Calculated properties

PtCuF4 (platinum copper fluoride) [C2/m, monoclinic], in the unit cell of PtAgF4 | PBEsol+DMFT | largest lasting moment of a d shell in the paramagnet: 0.983 μB | largest instantaneous moment of a d shell: 0.998 μB
RuO4 (ruthenium tetraoxide) [C2/c, monoclinic], at 1 GPa | TASK | calculated band gap: 3.18 eV
B2PAs [I-42d] | DFT (r2SCAN) | hole mass (harmonic mean over directions): 0.248 m_e
PdPt2 intermetallic [C2/m, monoclinic] | MACE-MPA-0 (machine-learned potential) | energy of formation: -0.03 eV per atom
C2CuN2Se2 [C2/m, monoclinic], at 0.5 GPa | SOGGA11 (remark: doubtful) | density of states within about 0.2 eV of the Fermi level: 0.420 states/eV per atom | largest spin moment on one atom: 0.000 μB
Hf3VCo4 intermetallic [P4/mmm, tetragonal], (001) in-plane biaxial strain of -1% | hybrid DFT (HSE06) | net moment: 0.65 μB per atom
In3GaP3As [P3m1] | hybrid DFT (HSE06) | calculated smallest direct gap: 0.847 eV
CdHfF6 (cadmium hafnium fluoride) [R-3, rhombohedral] | vdW-DF-cx (remark: doubtful: it includes the strain energy of another functional's geometry) | energy of formation: -3.26 eV per atom
C3H3BrN2S3 [P21/m] | DFT-LDA | hole mass (harmonic mean over directions): 2.446 m_e
C6N4 (ethenetetracarbonitrile) [Pm-3m, cubic] | r²SCAN+D3(BJ) | shear modulus (Hill average): 351.4 GPa | Young's modulus (Hill average): 812.3 GPa | energy relative to the P21/c structure: -271.8 meV/atom | Poisson's ratio (Hill average): 0.156 | longitudinal speed of sound in a polycrystal: 16.20 km/s
BaLaNO [R3m, rhombohedral], (0001) in-plane biaxial strain of -0.8% | DFT (r2SCAN) | volume: 19.7 Å³ per atom
Pb3S2Br2 [C2/m] | DFT (PBEsol) (remark: doubtful) | static permittivity: 35.3
PtMo2Se2Te4 [P-6m2], +1% biaxial strain in the (0001) plane | PBEsol+DMFT | calculated band gap: 0.00 eV
IrGa4Al intermetallic [I4/mcm, tetragonal] | hybrid DFT (HSE06) (remark: without LO-TO splitting) | top optical phonon: 478 cm⁻¹
K2NaLaF6 (potassium sodium lanthanum fluoride) [P4/mbm, tetragonal] | hybrid DFT (HSE06) | energy of formation: -3.37 eV per atom
Ge3Sc2Se3Te3 [R3m], +3.6% biaxial strain in the (0001) plane, other dimensions held | DFT-LDA | density of states within about 0.4 eV of the Fermi level: 0.287 states/eV per atom